First-principles data

Task: estimate the TASK result for missing N atom near the interface of a HfO2 film on GaN(0001) (1.5 Å into the GaN from interface 1, the Ga face, (0001), of GaN against HfO2, at a site bonded to 4 Ga) (remark: one site in one model; one charge is only metastable; not converged with the cell's size; the same calculation in HSE06 missed its lab check).
Answer: (-1/-2) charge transition level above the VBM of GaN 3.59 eV, (-1/-3) charge transition level above the VBM of GaN 3.48 eV and (-2/-3) charge transition level above the VBM of GaN 3.38 eV